DFT results

| crystal | case | method | remark | initial-state Ga 1s core-level binding energy shift relative to the Ga average in the defect-free film [eV] | Ga 1s BE shift (initial state only, same atom, defective minus pristine) [eV] |
|---|---|---|---|---|---|
| amorphous-phase InGaZnO4 | Ga atom (bonded to 5 O; 3.98 Å from the defect) at an O vacancy (charge 0; the missing O was bonded to 1 In, 1 Ga and 1 Zn; nearest metals In at 1.8 Å, Zn at 1.9 Å, Ga at 2.3 Å, In at 2.9 Å and In at 3.5 Å) | r2SCAN meta-GGA | not checked against measurements; a learned potential made the glass; with the core hole its sign may differ | 0.15 | 0.04 |